First-principles data

## fluorinated monoclinic HfO2(-111), with 18.3 F per nm², surface Hf atom (bonded to 3 O and 4 F, and to Cl of the adsorbate; 1.8 Å below the adsorbate-free surface's top heavy atom) beside intact adsorbed HfCl4, coverage 0.76 per nm²
HSE06 ΔSCF on r2SCAN+rVV10 geometries results
remark: its lab check passed, but had no case like this; the surface is metastable, as it has a lower form; partly dissociated, with a bond stretched by over 18%; its calibration, in a metal, may not carry over; a bond of the surface opens; less sure, as electrons probably drifted into a level that the hole pulls down; less sure for a transition metal in a compound
Hf 4f7/2 core-level binding energy (CLBE, from the surface's pre-adsorption vacuum level, aligned to one measured peak): 24.91 eV

## α-cristobalite SiO2(101) with 4.9 single silanols per nm², Hf atom (in C7H12HfNO; bonded to O, N and 5 C, and to O of the surface) of the adsorbed product of the step O-Hf(C5H5)(NMe2)2* + H2O → O-Hf(C5H5)(NMe2)(OH)* + HNMe2 (earlier: HfCp(NMe2)3 binds at O-H and loses NMe2 as HNMe2), coverage 0.61 per nm²
r2SCAN ΔSCF on r2SCAN+rVV10 geometries results
remark: its lab check passed, but had no case like this; its calibration, in a metal, may not carry over; the product may have lower forms; less sure for a transition metal in a compound
Hf 4f7/2 core-level binding energy (CLBE, from the surface's pre-adsorption vacuum level, aligned to one measured peak): 21.77 eV